Ti2TaVN6 (space group P2221)
functional: DFT (r2SCAN)
density ρ: 5.58 g/cc
formation energy with respect to competing phases: 82 meV/atom
cohesive energy E_c: 6.40 eV/atom
Fermi-level density of states: 0.37 per eV per atom

ErFe3N4 (space group P4/mmm)
functional: DFT (r2SCAN)
density ρ: 6.92 g/cc
formation energy with respect to competing phases: 170 meV/atom
Fermi-level density of states: 0.12 per eV per atom

AuGeNbO5 (space group Pca21)
functional: DFT (r2SCAN)
density ρ: 8.00 g/cc
formation energy with respect to competing phases: 85 meV/atom
cohesive energy E_c: 5.37 eV/atom

c-indium(III) oxide
functional: DFT (r2SCAN)
density ρ: 7.04 g/cc
cohesive energy E_c: 4.51 eV/atom
expt.: density = 7.18 g/cm³ (bcc), cohesive energy = 4.4626 eV per atom (cubic, 0 K)

ReMnGe2 (space group P21/c)
functional: DFT (r2SCAN)
density ρ: 10.39 g/cc
formation energy with respect to competing phases: 100 meV/atom
cohesive energy E_c: 4.61 eV/atom
Fermi-level density of states: 0.42 per eV per atom

Ba2Bi3 (space group Immm), no spin
functional: DFT (r2SCAN)
density ρ: 7.61 g/cc
cohesive energy E_c: 3.12 eV/atom
Fermi-level density of states: 0.459 per eV per atom

RhNbF8 (space group P-1)
functional: r2SCAN+rVV10
density ρ: 4.67 g/cc
formation energy with respect to competing phases: 44 meV/atom
cohesive energy E_c: 4.67 eV/atom

Au4ZrO4 (space group P1)
functional: DFT (r2SCAN)
density ρ: 12.14 g/cc
formation energy with respect to competing phases: 55 meV/atom
cohesive energy E_c: 4.66 eV/atom
Fermi-level density of states: 0.14 per eV per atom

MgAl3O (space group P4/mmm)
functional: DFT (r2SCAN)
density ρ: 2.80 g/cc
formation energy with respect to competing phases: 240 meV/atom
cohesive energy E_c: 4.01 eV/atom
Fermi-level density of states: 0.22 per eV per atom

NbCO4 (space group P21/c)
functional: r2SCAN+rVV10
density ρ: 3.58 g/cc
formation energy with respect to competing phases: 64 meV/atom
cohesive energy E_c: 6.48 eV/atom

GeMo2O7 (space group P21/c)
functional: r2SCAN+rVV10
density ρ: 5.85 g/cc
formation energy with respect to competing phases: 33 meV/atom
cohesive energy E_c: 5.63 eV/atom
Fermi-level density of states: 0.22 per eV per atom

CuAu-ordered copper aluminum disulfide, spin-restricted
functional: r2SCAN+rVV10
density ρ: 3.54 g/cc
cohesive energy E_c: 4.46 eV/atom
expt.: CuAlS2 (chalcopyrite, I-42d): density = 3.47 g/cm³